[RPBE//r2SCAN+rVV10] SiO2(101) (α-cristobalite, 4.9 single silanols/nm²), reaction O-H* + Si(OMe)4 + H2O → O-Si(OMe)3* + MeOH + H2O (first ligand exchange), 1.63 nm² cell (remark: r2SCAN+rVV10 missed its lab check on barriers; the saddle covers only part of the step): barrier height ΔE‡ referenced to the adsorbed reactant state = 1.47 eV, ΔE‡ relative to separated reactants = 1.14 eV, activation barrier for the reverse reaction, starting from the adsorbed products = 1.59 eV
[HSE06-D3(BJ)//r2SCAN+rVV10] bare Si(111)-(2×2) with adatoms and rest atoms, etch step CH3Cl(g) → CH3 (on 1 Si) + Cl (on 1 Si) (CH3Cl breaking its C-Cl bond), 1.54 nm² cell (remark: not checked against measurements): intrinsic barrier from the adsorbed state = 0.44 eV, energy of the transition state relative to the isolated reactants = 0.02 eV, barrier height for the reverse reaction = 3.53 eV, overall barrier height, max(Ej − Ei) for state j after state i = 0.44 eV